Task: estimate the rev-vdW-DF2 result for a sheet of ordered In0.5Ga0.5S (bilayer, one layer rotated by 180°, S directly above In) (remark: doubtful).
Answer: VBM depth below vacuum 6.55 eV

Q: What does PBE give for tetragonal ordered SnTe0.5Se0.5 (P4/mmm)?
A: The average volume per atom is 30.3 Å³ per atom.

Q: What does PBE+D3(BJ) give for a sheet of SbGaSe2S (remark: doubtful)?
A: The VBM depth below vacuum is 5.49 eV.

Task: estimate the PET-OMat-S+D3(BJ) (machine-learned potential) result for hexagonal Al2B2N2AsP (P-6m2) (3:3 superlattice).
Answer: formation energy from the elements -0.31 eV per atom